Calculated properties

Compound	Space group	System	Method	Computed smallest valence-to-conduction band gap at the same k-point [eV]
SnGeO4	P21/c	+1% biaxial strain in the (001) plane	HSE06@PBE	2.337